Ni1 Pt1 in #166 | LAK (remark: doubtful: it includes the strain energy of another functional's geometry) | energy relative to the P2 structure: -29.32 meV/atom